First-principles data

PBE predicts that Al<sub>4</sub>Cu<sub>2</sub>NiPt (No. 25) has a density of states within about 0.4 eV of the Fermi energy of 0.255 states/eV per atom.